First-principles data

monoclinic CoCuAg$_{2}$O$_{4}$ in P2/m, #10 by Boltzmann equation in the hybrid HSE06 (remark: without scattering by spins, k-mesh untested) -> ratio of κ$_{L}$ along the most conductive direction to that along the least conductive at 300 K (Boltzmann transport, HSE06) 1.21, phonon thermal conductivity κ$_{ph}$ in the direction where it is lowest, from the Boltzmann equation with HSE06 at 300 K 37.53 W m⁻¹ K⁻¹, orientation-averaged phonon thermal conductivity at 300 K calculated with the HSE06 hybrid functional 40.82 W m⁻¹ K⁻¹
monoclinic CoCu$_{2}$SiO$_{5}$ in C2/m, #12 by HSE06 (remark: without scattering by spins) -> κ$_{L}$ along a at 300 K (HSE06, BTE) 2.86 W m⁻¹ K⁻¹, lattice thermal conductivity along the b axis at 300 K from the Boltzmann transport equation with HSE06 2.77 W m⁻¹ K⁻¹, κ$_{L}$ along c at 300 K (HSE06, phonon BTE) 4.13 W m⁻¹ K⁻¹, average isotopically pure lattice thermal conductivity at 300 K (BTE, HSE06) 2.92 W m⁻¹ K⁻¹, HSE06 BTE lattice thermal conductivity κ$_{L}$ in the best-conducting direction at 300 K 4.29 W m⁻¹ K⁻¹
Tb5As4S in I4/m by r²SCAN (remark: 4f moments left out) -> net magnetic moment μ 0.0 μB/atom
TaAl2 in Pnma by r²SCAN -> calculated band gap 0.0 eV